Al2 Ti1(10-10) slab in P63/mmc, 8.8 Å thick layer
functional: HSEsol
work function: 4.1 eV

Ir1 Mn5 in P-62m, Zn_Mn defect (next to 2 Ir and 10 Mn), substituted fraction x = 1/30
functional: MS-B86bl
density of states within about 0.4 eV of the Fermi level: 1.191 states/eV per atom

As1 Ca1 Pt1 in P-6m2, neutral Pt_As defect (site 2 of 2), supercell size: 36 atoms, reference: pure elements
functional: DFT-HSE06
remark: doubtful: it includes the strain energy of another functional's geometry
formation energy: 1.8 eV

MgPd2Zn in P4/mmm
functional: DFT (LDA)
remark: doubtful: it includes the strain energy of another functional's geometry
formation energy: -0.7 eV/atom